Simulation summary

We ran r2SCAN on amorphous Zr50N28W22 (remark: a learned potential made the glass) and found that its mass density ρ_m is 9.064 g/cm^3, its mean coordination number ⟨r⟩ is 10.6, its mean nearest-neighbour bond distance is 2.851 angstrom and its formation energy is -0.708 eV atom⁻¹.
We ran r2SCAN+rVV10 on amorphous Ge30Te37S33 (remark: a learned potential made the glass) and found that its mass density ρ_m is 4.247 g/cm^3, its elastic modulus (E) is 20.6 GPa, its mean coordination number ⟨r⟩ is 2.62, its mean nearest-neighbour bond distance is 2.454 angstrom and its formation energy is -0.109 eV atom⁻¹.
When amorphous Si44B36Y20 oxynitride with 20% N is calculated with r2SCAN+rVV10 (remark: a learned potential made the glass), the mass density ρ_m is 2.961 g/cm^3, the elastic modulus (E) is 78.0 GPa, the average coordination number of the cations is 4.12, the mean nearest-neighbour bond distance is 1.801 angstrom and the formation energy is -2.60 eV atom⁻¹.
When a-Ga–Ge–S (14 at.% Ga, 32 at.% Ge and 54 at.% S) is calculated with a learned potential, the ρ_mass is 3.474 g/cm^3, the number density n is 41.58 atoms/nm³ and the average coordination is 2.997.
We ran a learned potential on amorphous Si41.5Al40.5Y18 oxide and found that its ρ_mass is 3.028 g/cm^3, its number density n is 74.93 atoms/nm³ and its average coordination number of the cations is 4.576.
When amorphous Co75P15Nb10 is calculated with r2SCAN (remark: a learned potential made the glass), the mass density ρ_m is 8.367 g/cm^3, the mean coordination number ⟨r⟩ is 12.2, the mean nearest-neighbour bond distance is 2.535 angstrom and the formation energy is -0.103 eV atom⁻¹.
When amorphous silicon-selenium (50 at.% Si and 50 at.% Se) is calculated with r2SCAN+rVV10 (remark: a learned potential made the glass), the mass density ρ_m is 3.229 g/cm^3, the elastic modulus (E) is 32.5 GPa, the mean coordination number ⟨r⟩ is 3.01, the mean nearest-neighbour bond distance is 2.321 angstrom and the formation energy is -0.230 eV atom⁻¹.
We ran r2SCAN+rVV10 on a-Hf-Lu-O-N (cation ratio Hf:Lu = 71:29, N/(N+O) = 0.13) (remark: a learned potential made the glass) and found that its mass density ρ_m is 9.479 g/cm^3, its elastic modulus (E) is 136 GPa, its average coordination number of the cations is 6.06, its mean nearest-neighbour bond distance is 2.149 angstrom and its formation energy is -3.45 eV atom⁻¹.